Computed values

compound; symmetry; system; theory; result
monoclinic Fe-Co-Pt compound Fe2Co7Pt3; Cm, no. 8; -1% biaxial strain in the (001) plane; DFT-PBEsol; "lattice constant a 13.07 Å; b lattice parameter 2.590 Å; c-axis lattice parameter 8.352 Å; crystal density 13.03 g cm⁻³; mean nearest-neighbour distance 2.433 Å; distance from cobalt to the closest atom in its first coordination shell 2.383 Å"
tetragonal CClP; I4mm, no. 107; at 1.5 GPa; HSE06+D3; "lattice constant a 4.989 Å; c-axis lattice parameter 6.585 Å; crystal density 1.589 g cm⁻³; mean nearest-neighbour distance 1.560 Å; d_avg (P site to first-shell neighbours) 1.533 Å"